Calculated properties

HISS gives the (101) face of intermetallic Ca₅Pd₄Ag (P4/mmm, #123) (13.7 Å film) (remark: doubtful: it includes the strain energy of another functional's geometry) a specific surface energy of 1.1 J/m^2.

r2SCAN predicts that the (100) face of ruthenium oxide (C2/m, #12) (20.7 Å film) has a specific surface energy of 1.3 J/m^2.

r2SCAN predicts that La₃CBi (Pm3̄m, #221) has a mean atomic volume of 29 Å³/atom.

BEEF-vdW gives a Zr dopant on a Ca site in brownmillerite-type C2A (1 in 8) a net spin magnetic moment per cell of 1.999 μB and a maximum local spin moment of 0.963 μB.

PBEsol gives intermetallic Mg₂Ga (R32, #155) a ΔH_f of -0.1 eV/atom. Measurements on Mg2Ga (P-62c) find a formation enthalpy of -27.2 kJ/mol, or -0.0941 eV/atom (derived from measured fusion and liquid mixing enthalpies, fusion and mixing calorimetry).

PBEsol gives a neutral Mg-on-Pd antisite defect (site 1 of 4) in intermetallic MgPd₉Cu₂ (P4/mmm, #123) (48-atom cell) an electronic density of states near the Fermi level (within about 0.4 eV) of 0.854 states/eV per atom.

PBEsol gives BeZn₂SSe₂ (Imm2, #44) a low-frequency dielectric constant of 9.

PBEsol gives an Al dopant on a vanadium site (4-fold site) in Sc₂VO₅ (scandium vanadium oxide) (I4̄, #82) (1 in 5) a calculated largest energy gap near the Fermi level of 1.882 eV and a calculated energy separation between the highest filled and lowest empty states of 0.000 eV.